Calculated properties

At the SCAN level, ordered PtPdGe₀.₅Si₀.₅ (space group Pmmm) shows a heat of formation of -0.67 eV/atom. At the PBEsol level, GaIn₂As₃ (space group Imm2) shows a heat of formation of -0.22 eV/atom. At the SCAN level, PbZrSrBaO₆ (space group F4̄3m) (remark: doubtful: it includes the strain energy of another functional's geometry) shows a heat of formation of -2.78 eV/atom. At the PBE+D3 level, ordered LiBa₀.₅Sr₀.₅H₃ (space group P4/mmm) (remark: doubtful: it includes the strain energy of another functional's geometry) shows a heat of formation of -0.60 eV/atom. According to PBE, SnWO5 (space group Pm) (remark: doubtful: it includes the strain energy of another functional's geometry) has a heat of formation of -1.76 eV/atom. According to WC, SnPbF₄ (space group C222₁) (initial structure: C2221 (form 1)) (remark: doubtful: it includes the strain energy of another functional's geometry) has a heat of formation of -2.24 eV/atom. According to rVV10, Sc₂Ge₂O₅ (space group P3̄m1) has a heat of formation of -2.34 eV/atom. At the rev-vdW-DF2 level, ReWS₄ (space group P6̄m2) shows a heat of formation of -0.67 eV/atom. At the PBEsol+D3(BJ) level, ordered ZnSe₀.₇₅Te₀.₂₅ (space group Pmm2) (remark: doubtful: it includes the strain energy of another functional's geometry) shows a heat of formation of -0.51 eV/atom. At the MACE-MPA-0 (machine-learned potential) level, InZnScO₄ (space group R3m) shows a heat of formation of -2.33 eV/atom. According to r²SCAN, MoW₂O₉ (space group Cmmm) (remark: doubtful: it includes the strain energy of another functional's geometry) has a heat of formation of -2.18 eV/atom. According to PBE, Hf₂SiN₄ (space group R3m) has a heat of formation of -1.37 eV/atom. According to PBEsol, SmLuCl6 (space group P-6) has a heat of formation of -2.18 eV/atom. At the PBEsol level, NbHfO₄ (space group P2₁/m) (remark: doubtful: it includes the strain energy of another functional's geometry) shows a heat of formation of -3.00 eV/atom. At the PBE+D3(BJ) level, AlLiSe₂ (space group R3m) shows a heat of formation of -0.96 eV/atom. According to WC, MoHf₂ZrSi₈ (space group C222) (remark: doubtful: it includes the strain energy of another functional's geometry) has a heat of formation of -0.58 eV/atom. According to r²SCAN, ordered Hf₀.₇₅Ti₀.₂₅O₂ (space group C222) has a heat of formation of -3.75 eV/atom. According to SevenNet-0 (machine-learned potential), ZrNbSr₂O₆ (space group P4/mmm) has a heat of formation of -2.99 eV/atom. At the revPBE level, AlGa₅P₆ (space group Cm) shows a heat of formation of -0.46 eV/atom. According to revTPSS, NbWTaSi6 (space group Fmm2) (remark: doubtful: it includes the strain energy of another functional's geometry) has a heat of formation of -0.56 eV/atom. At the PET-OMat-S (machine-learned potential) level, Co3PdGeSi3 (space group Pm) shows a heat of formation of -0.44 eV/atom. At the LDA level, MoVN₂ (space group P3̄m1) (remark: doubtful: it includes the strain energy of another functional's geometry) shows a heat of formation of -1.21 eV/atom. At the MS2 level, SbSeBr (space group Pnma) (remark: doubtful: it includes the strain energy of another functional's geometry) shows a heat of formation of -0.46 eV/atom. At the PET-OMat-S (machine-learned potential) level, Ni₂Pt₂Co₃ (space group I4/mmm) shows a heat of formation of -0.03 eV/atom. According to PBEsol, Hf3Zn (space group Pmm2) has a heat of formation of 0.02 eV/atom. At the PBEsol level, HfTi2VO8 (space group P2) shows a heat of formation of -3.01 eV/atom. At the r2SCAN+rVV10 level, Co3NiAl4 (space group R3) (remark: doubtful: it includes the strain energy of another functional's geometry) shows a heat of formation of -0.41 eV/atom. According to PET-OMat-S (machine-learned potential), MnS (space group P63/mmc) has a heat of formation of -0.53 eV/atom. When MnS (amorphous) is measured, the formation enthalpy is -51.1 kcal/mol (298 K, precipitated, pink). At the SevenNet-0 (machine-learned potential) level, hexagonal AlYO₃ shows a heat of formation of -3.26 eV/atom. Experiment gives AlYO3 (perovskite, Pnma) a formation enthalpy of -1813.4 kJ/mol (298 K). At the PBEsol level, AgHV₂O₆ (space group R3) shows a heat of formation of -1.69 eV/atom. At the rVV10 level, ordered In₀.₈Al₀.₂P (space group Imm2) (remark: doubtful: it includes the strain energy of another functional's geometry) shows a heat of formation of -0.29 eV/atom. According to BLYP, SnCo₂CaO₆ (space group R32) (remark: doubtful: it includes the strain energy of another functional's geometry) has a heat of formation of -1.48 eV/atom.